With rev-vdW-DF2, we obtain for an ordered monolayer of the phosphonic acid C11H25O4P (R-PO(OH)2 → RPO3H* + H*, R = 11-hydroxyundecyl, H* on a surface anion) on bare monoclinic HfO2(-111) (remark: not checked against measurements; a small difference, which magnifies errors; at one density or more, a proton has passed between the heads, so the equation gives their average form; at one density or more, protons moved, so the layer isn't quite the equation's product) an incremental reaction energy per added molecule (2.29 → 4.58 nm⁻², negative if exothermic) of -2.8 eV. With BEEF-vdW on rev-vdW-DF2 geometries, we obtain for an ordered monolayer of the sulfonic acid C4H10O3S (R-SO3H → RSO3* + ½ H2, R = butyl) on bare Cu(111) surface (remark: not checked against measurements; a small difference, which magnifies errors) an incremental reaction energy per added molecule (3.64 → 4.55 nm⁻², negative if exothermic) of -1.0 eV and an incremental reaction energy per added molecule (4.55 → 5.21 nm⁻², negative if exothermic) of 0.8 eV. Calculations on an inhibitor layer of 2,2,6,6-tetramethyl-3,5-heptanedione (enol) (bound by Hthd + OH* → C11H19O2* + H2O) on a-SiO2 with an OH site density of 4.1 sites/nm² (surface cell area 1.45 nm²) with HSE06-D3(BJ)//r2SCAN+rVV10 (remark: r2SCAN+rVV10 missed its lab check on layers' densities and losses; one patch of a glass that a learned potential made; the slab has a lower form) yield a reaction energy per additional molecule on increasing the coverage from 0 to 0.7 nm⁻² of -0.36 eV. Calculations on an ordered monolayer of the phosphonic acid C18H39O3P (R-PO(OH)2 → RPO3* + H2, R = octadecyl) on bare Mo(110) surface with rev-vdW-DF2 (remark: not checked against measurements; a small difference, which magnifies errors) yield an incremental reaction energy per added molecule (3.58 → 4.09 nm⁻², negative if exothermic) of -4.1 eV and an incremental reaction energy per added molecule (4.09 → 4.77 nm⁻², negative if exothermic) of -4.3 eV.